First-principles data

- LuPaO4 in P4/mmm: HSE06 formation energy per atom -3.84 eV atom⁻¹
- Cu₄Pb₃Ge in I4/mmm: r²SCAN atomic volume 19.5 A^3/atom
- Zr₂Ge in I4/mmm: PBEsol bulk modulus 129 GPa
- Cu₂₂OTe₁₆ in Cm: r²SCAN ρ_calc 7.22 g/cm^3, formation energy ΔEcp relative to the most competing phases 50 meV atom⁻¹, cohesive energy 3.27 eV atom⁻¹, total density of states (TDOS) at EF 0.42 per eV per atom
- K₄Na₁₂In₄GeTe₁₂ in I23: r²SCAN magnetic moment per atom 0.00 Bohr magnetons per atom
- MgTiB4 in P6/mmm, spin-orbit: if heavy: phonons alone in r²SCAN, at 300 K ρph(300 K) 9.94 μΩ·cm, electron mean free path λ at 300 K (r2SCAN, with any SOC correction) 23.5 nm
- Li₄Bi₃ in Immm: vdW-DF3-opt2 magnetic moment per atom 0.00 Bohr magnetons per atom
- NbV₃O₁₀ in I4/mmm: HSE06 calculated Eg^dir 1.75 eV